With r2SCAN with semicore states, we obtain for an O atom (bonded to 1 In and 2 Ga at 1.84 to 2.23 Å) in melt-quenched amorphous InGaZnO4 (quench rate 270 K/ps) (non-defective cell, melt-quench realization 1) (remark: such values missed their lab check; a learned potential made the glass) a quadrupole coupling C_Q of ¹⁷O of 4.82 MHz.